Computed values

Task: estimate the HISS result for the (100) surface of Ru2Ni3Al5 [Cmmm] (8.1 Å film).
Answer: WF 4.77 eV

Task: estimate the HSE result for a neutral vacant Sb site (next to 5 La and 1 Y) in La$_{3}$YSb$_{4}$ [Cmmm] (32-atom cell).
Answer: electronic DOS in a window of about ±0.4 eV centered on the Fermi energy 0.234 states/eV per atom

Q: What does GGA-PBEsol give for Sc2S3 [C2/c]?
A: The atomic volume is 20.5 A^3/atom.

Q: What does r²SCAN-L give for GaAl$_{2}$As$_{3}$ [Cm] (remark: doubtful)?
A: The electron effective mass is 0.35 mₑ.

Task: estimate the HISS result for substitutional Mo on the vanadium site in A15 V$_{3}$Ni (1 in 24).
Answer: electronic DOS in a window of about ±0.4 eV centered on the Fermi energy 0.746 states/eV per atom

Task: estimate the r²SCAN result for LaAg$_{2}$SnGe [I4mm].
Answer: atomic volume 22.8 A^3/atom

Q: What does MACE-MPA-0 (machine-learned potential) give for a neutral vacant Sc site in Sc$_{3}$GaO [P6$_{3}$/mmc] (30-atom cell, from the pure elements)?
A: The energy of formation is 1.26 eV.

Task: estimate the TM result for a neutral vacant Sc site (site 1 of 2) in Sc$_{2}$InN$_{3}$ [C2/c] (36-atom cell) (remark: doubtful: the moment doesn't fit the electron count, so bands are partly filled on this k-mesh).
Answer: cell spin magnetic moment 2.372 μB and max. atomic spin moment m$_{s}$ 0.232 μB

Task: estimate the optB86b-vdW result for InAl$_{7}$P$_{2}$As$_{6}$ [R3m].
Answer: calculated widest band gap in the vicinity of the Fermi level 1.365 eV and calculated energy gap between occupied and unoccupied states 1.365 eV

Q: What does r²SCAN give for the (110) facet of Nb$_{2}$FePd [P4/mmm] (7.9 Å film)?
A: The E$_{surf}$ is 2.20 J/m^2.

Q: What does r²SCAN give for a neutral Cu interstitial in Cu4GaP10 [R3m] (30-atom cell)?
A: The greatest distance moved by any host atom is 0.126 Å.

Task: estimate the OFR2 result for neutral vanadium on the Co site in half-Heusler VCoGe (24-atom cell).
Answer: calculated energy gap between occupied and unoccupied states 0.185 eV